According to r2SCAN+rVV10, Y5Sb4Se (Immm) has an Y 4d orbital occupancy per atom of 2.0, a centroid of the occupied Y 4d PDOS (EF = 0) of -3.17 eV, a Sb 5s orbital occupancy per atom of 1.5, a centroid of the occupied Sb 5s PDOS (EF = 0) of -9.66 eV, a Sb 5p orbital occupancy per atom of 3.9 and a centroid of the occupied Sb 5p PDOS (EF = 0) of -2.77 eV.